Computed values

When tetragonal Hg2MgSeTe2(100) [I-4m2, No. 119] (4.6 Å slab) is calculated with rSCAN, the E_vac − E_VBM is 5.70 eV.

When rhombohedral MgZnO2(10-10) [R-3m, No. 166] (3.5 Å slab) is calculated with DFT (PBEsol), the surface formation energy is 1.58 J/m^2.

When rhombohedral GeTe(11-20) (10.6 Å slab) is calculated with DFT (r2SCAN), the electron affinity is 4.21 eV. In the lab, GeTe (R3m) shows an electron affinity of 4.2 eV (2e+20 carriers per cm³, from Al-Al2O3-GeTe junction, tunnelling).

We ran hybrid DFT (HSE06) on Sr3CdIrO6 [R-3c] and found that its highest spin moment of any atom is 0.463 Bohr magnetons.

We ran DFT (PBEsol) on hexagonal TiMoN2 [P-6m2, No. 187] and found that its lowest q = 0 optical phonon frequency ν_opt (minus sign if imaginary) is 245.9 1/cm.

When monoclinic Hg2As3I(001) [C2/c, No. 15] (4.2 Å slab) is calculated with DFT (PBEsol), the E_vac − E_VBM is 5.12 eV.

We ran DFT (PBEsol) on orthorhombic InGaAlP3 [Imm2, No. 44] and found that its electron effective mass is 0.12 m_0.

We ran DFT (PBE) on rhombohedral Cd3HgZnTe5 [R3m, No. 160] and found that its bulk modulus B is 36 GPa.

When Sb_Si in α-cristobalite SiO2 (25% Sb substitution) is calculated with DFT (LDA), the M_tot per cell is 1 Bohr magnetons and the highest spin moment of any atom is 0.182 Bohr magnetons.

When Ge(001) (H-passivated thin film, t = 7.1 Å) is calculated with PBE+D3(BJ), the E_vac − E_VBM is 4.94 eV.

We ran DFT (PBE) on tetragonal HfZrO4(001) [P-421m, No. 113] (12.9 Å slab) and found that its electron affinity is 2.08 eV.

We ran DFT (PBE) on rhombohedral Li2NbBiO6(11-20) [R-3, No. 148] (10.4 Å slab) (remark: doubtful: it includes the strain energy of another functional's geometry) and found that its surface formation energy is 0.87 J/m^2.

When rutile HfO2(001) [P42/mnm, No. 136] (8.0 Å slab) is calculated with TPSS, the electron affinity is 1.70 eV. In experiments on HfO2 (phase not stated), the electron affinity is 2.5 eV.

When Hf2ZrTi2N5 [R-3m] is calculated with DFT (PBEsol), the electronic DOS in a window of about ±0.4 eV centered on the Fermi energy is 0.357 states/eV per atom.

We ran DFT (PBEsol) on the (110) surface of FeCoB [Fmmm] (7.1 Å film) and found that its mean nearest-neighbor separation is 2.023 angstrom, its separation of the film's two opposite outermost atomic planes is 6.366 angstrom and its shortest nearest-neighbor distance is 1.930 angstrom.

We ran DFT (PBE) on monoclinic Sn2Si6Ge5C3 [C2, No. 5] and found that its heat of formation is 0.46 eV atom⁻¹.

We ran DFT (LDA) on tetragonal TiNbRu2(110) [P4/mmm, No. 123] (4.3 Å slab) and found that its electronic DOS in a window of about ±0.2 eV centered on the Fermi energy is 0.852 states/eV per atom.

When a film with its surfaces parallel to the (10-10) planes of CdSe (≈11 Å thick, Se → S substitution at the outermost Se sites) is calculated with DFT (PBEsol), the mean nearest-neighbor separation is 2.533 angstrom, the out-of-plane distance between the outermost atoms is 8.799 angstrom and the distance from a substituted site to the nearest host atom in the film is 2.413 angstrom.

We ran PET-OMat-S (machine-learned potential) on monoclinic Sn2PbTe3 [C2/m, No. 12] and found that its average volume per atom is 33.8 A^3/atom.

We ran DFT (PBE) on trigonal TiWC [P3m1, No. 156] and found that its bulk modulus B is 243 GPa.

We ran DFT (r2SCAN) on monoclinic FeCoNi [C2/m, No. 12] and found that its electronic DOS in a window of about ±0.2 eV centered on the Fermi energy is 0.726 states/eV per atom, its spin polarisation near the Fermi level is -63.84 % and its highest spin moment of any atom is 2.655 Bohr magnetons.

When a neutral H interstitial in WO3 [Pm-3m] (32-atom cell) is calculated with DFT (PBE), the M_tot per cell is 1 Bohr magnetons and the highest spin moment of any atom is 0.819 Bohr magnetons.

When orthorhombic ZrTiN2(100) [Pmmn, No. 59] (7.7 Å slab) is calculated with DFT (PBE), the work function is 3.53 eV.

We ran DFT (PBEsol) on orthorhombic CdAsP [I212121, No. 24] and found that its theoretical energy gap is 0.47 eV.

We ran DFT (PBE) on Ta2AsP [Imm2] and found that its lattice constant a is 3.378 angstrom, its lattice parameter b is 3.418 angstrom and its c is 11.59 angstrom.

We ran MACE-MPA-0 (machine-learned potential) on tetragonal Co2Pd(110) [I4/mmm, No. 139] (7.5 Å slab) and found that its surface formation energy is 1.85 J/m^2.

We ran WC on a film with its surfaces parallel to the (001) planes of CuAuSn (≈13 Å thick, Sn → Sb substitution at the outermost Sn sites) (remark: doubtful) and found that its electronic DOS in a window of about ±0.2 eV centered on the Fermi energy is 0.502 states/eV per atom.

When a free-standing 2D crystal of 1T-HfS2 [P-3m1, No. 164] (2 ML) is calculated with optB88-vdW, the E_vac − E_VBM is 6.56 eV.

We ran DFT (PBEsol) on neutral V_Ge (next to 1 Ge and 3 Si) in hexagonal Ge3Si [P-6m2, No. 187] (Si-rich case, periodic cell with 32 atoms) and found that its defect formation energy is 2.96 eV.

When tetragonal PtNiAl2(100) [I4/mmm, No. 139] (10.4 Å slab) is calculated with DFT (r2SCAN), the work function is 4.82 eV.

We ran DFT (PBEsol) on neutral V_Al in L21 Co2FeAl (32-site supercell) and found that its M_tot per cell is 37.65 Bohr magnetons and its highest spin moment of any atom is 2.717 Bohr magnetons.

We ran DFT (PBEsol) on tetragonal BNbO4(110) [I41/amd, No. 141] (4.4 Å slab) and found that its E_vac − E_VBM is 7.85 eV.